Compound & Symmetry & System & Method & Remark & Result \\
\hline
HfZrO4 & Pc & La on Hf's site next to Y on Hf's site, an ordered alloy, in its lowest form at each charge & DD-r2SCAN & the pair may not be bound; its two charges lie on unlike sites or axes; not checked against measurements & (0/2-) transition level above the valence band 1.47 eV; d(E$_T$ − E$_V$)/dp, 0/-2 level 9 meV/GPa; ∂(E$_{CBM}$ − ε(0/-2))/∂P 4 meV/GPa \\
cubic CoSi & P2$_1$3, cubic & H$_{\mathrm{i}}$, 1 bar H$_2$ atmosphere, in the absence of compound formation & PBEsol on rescaled r2SCAN geometries & not checked against measurements & log10 of the hydrogen solubility (atoms per host atom) at 100 °C -12.4; log10 of the hydrogen solubility (atoms per host atom) at 400 °C -8.6; log10 of the hydrogen solubility (atoms per host atom) at 800 °C -6.8 \\
Ni at the Rh(111)/TiN(001) coincidence interface & - & 1 solute per 1.00 nm², 16:11 surface unit cell match, twist angle 4.3°, TiN strain 2.4% and -0.8% & DFT-r2SCAN & not checked against measurements; an idealized interface, with no sites tried inside the TiN & energy change on moving the solute from a substitutional site in bulk Rh to the most stable segregation site -0.18 eV \\
O vacancy near the interface of nitrided SiO2 on 4H-SiC(11-20) & - & within a-SiO$_2$, 4.6 Å beyond interface 1, first shell of 2 Si & DFT-r2SCAN & one site in one model; a metastable level in HSE06; the same calculation in HSE06 missed its lab check & trap energy E$_T$ − E$_V$ for the +2/+1 transition, with E$_V$ of 4H-SiC 0.61 eV \\
[VF$_5$(H$_2$O)]⁻ anion in water & - & six-coordinate octahedral, total spin 1/2 & B3LYP-D4/C-PCM with 12 explicit outer waters & - & ⟨d(V–F)⟩ 1.841 Å; mean vanadium–oxygen distance for inner-sphere water ligands 2.007 Å; number of hydrogen bonds donated to outer-sphere water molecules 2; number of hydrogen bonds donated to the solute by outer-shell water molecules 5 \\
GaN & - & nearest-neighbor Si$_{\mathrm{Ga}}$–Ca$_{\mathrm{Ga}}$ pair, net spin moment: 1 μB for charge +1, 0 μB for charge 0 & DD-r2SCAN + one-dimensional multiphonon theory with HSE06 coupling & from an extrapolated curve; such values missed their lab check badly, and real capture can be far faster & direct non-radiative multiphonon capture cross-section for holes at 300 K, defect initially in charge state 0 2.8e-14 cm² \\
N2H4 adsorbed on Mo(110) precovered with 1.1 PhMe per nm² & - & surface cell area 1.75 nm² & rev-vdW-DF2 & - & nearest-neighbour N_ads–Mo_surf distance 2.28 Å; length of the N–H bond in the adsorbed state 1.03 Å; d(N–N) in the adsorbate 1.47 Å \\
cubic TiN & Fm$\bar{3}$m, cubic & open step edge running parallel to [11$\bar{2}$] on Ti-terminated (111) terraces, monolayer-high unreconstructed step from the (7 11 9) vicinal surface, terrace width 13.4 Å, most stable edge termination in PBEsol for μ midway between the elemental limits, lowest-coordinated edge atom Ti (CN 3), N excess of 1 per step period over bulk plus terraces & r2SCAN+rVV10 on rescaled PBEsol geometries & run without spin, though a magnetic state lies lower; such dipoles came out smaller than the few measured ones & electric dipole moment of one repeat length of step (positive for work function change ΔΦ < 0) 0.971 D \\
P migration along the fcc Cu Σ11 (113)[1$\bar{1}$0] symmetric tilt GB & - & - & RPBE & the same calculation in r2SCAN missed its lab check & [1$\bar{1}$0] diffusion activation energy, migration plus any defect formation 1.16 eV; [33$\bar{2}$] diffusion activation energy, migration plus any defect formation 1.35 eV; activation energy in the easiest direction minus the bulk value -0.13 eV; segregation-corrected activation energy difference, Q$_{gb}$ + E$_{seg}$ − Q$_{bulk}$ (easiest direction) -0.33 eV \\
gas-phase conversion of RhH(CO)$_4$ to Rh(PH$_2$)(CO)$_4$ via protonolysis by PH$_3$ with release of H$_2$ & - & - & r2SCAN-D4 on a saddle from the learned potential OrbMol-v2 & not checked against measurements; DFT didn't confirm this saddle & relative electronic energy ΔE of the singlet TS (separated reactants as zero) 289.6 kJ mol⁻¹ \\
bare α-Al$_2$O$_3$(1$\bar{1}$02) slab & - & etch step CF3I(g) → CF3 (on 1 Al and 1 O) + I (on 2 Al) (CF3I breaking its C-I bond), 1.22 nm² surface cell & transition-state theory on HSE06-D3(BJ)//r2SCAN+rVV10 & not checked against measurements & log10 of the reaction rate per free site in s⁻¹ from the gas phase at 1 Torr and 250 °C -11.4; log10 of the reaction rate per free site in s⁻¹ from the gas phase at 1 Torr and 600 °C -6.2; log10 of the rate constant in s⁻¹ for reaction from the adsorbed state at 25 °C -21.2; log10 of the rate constant in s⁻¹ for reaction from the adsorbed state at 250 °C -6.7; log10 of the rate constant in s⁻¹ for reaction from the adsorbed state at 600 °C 1.1 \\
amorphous multicomponent oxide with In, Ga and Zn cations in a mole ratio of 1:4:1 & - & O atom (bonded to 2 Ga and 1 Zn; 2.50 Å from the defect) at interstitial H (charge +1; as a hydroxyl; nearest metals Ga at 2.3 Å, In at 2.8 Å, Ga at 3.0 Å, Zn at 3.1 Å and Ga at 3.2 Å) & LAK on r2SCAN geometries & such values missed their lab check; a learned potential made the glass; includes a lasting rearrangement of the glass & C_Q(¹⁷O) 5.55 MHz \\
bare Ta(110) & - & surface Ta atom (bonded to H and 10 Ta, and to C of the adsorbate; level with the adsorbate-free surface's top heavy atom; one of 3 alike) beside the adsorbed product of the step AlMe2* → AlMe* + Me* (earlier: AlMe3 monomer dissociates at its bond to Me), coverage 0.81 per nm² & RPBE ΔSCF on r2SCAN+rVV10 geometries & its lab check passed, but had no case like this; the product may have lower forms & Ta 4f7/2 binding energy (referenced to the Fermi level, calibrated to one measured line) 22.00 eV; Ta 4f7/2 relative binding energy (substrate line set to zero) 0.44 eV \\
tetragonal WSi$_2$ & I4/mmm, tetragonal & one P atom captured by the Si monovacancy, P coordination: 5 W + 9 Si & DFT-r2SCAN & - & shortest phosphorus-tungsten distance 2.56 Å; shortest phosphorus-silicon distance 2.59 Å; distance from P to the nearest ideal Si lattice site (vacant) 0.03 Å \\
amorphous indium-zinc oxide (1:5 In:Zn) & - & O atom (bonded to 4 Zn at 1.94 to 2.00 Å) (the 2nd highest in coupling of 3 such), melt-quench model no. 3, without defects & r2SCAN with semicore states & such values missed their lab check; a learned potential made the glass; the sign means little, as η is near 1 & C_Q(¹⁷O) 1.57 MHz \\
P-4m2 GaAlAs$_2$ with 3.4×10²⁰ Be atoms/cm³ occupying 3.12% of the Ga positions & - & ordered alloy host at its undoped r2SCAN lattice constants, with a periodic neutral impurity array & DFT-r2SCAN & not checked against measurements & average linear lattice strain if the cell were allowed to relax -0.132 %; relative change in lattice parameter c on relaxing the cell -0.101 %; in-plane lattice strain (⊥ c) on relaxing the cell -0.147 %; dopant lattice expansion coefficient β = (Δa/a)/N -3.86 Å³; calculated bandgap shift caused solely by the dopants' lattice strain 0.012 eV \\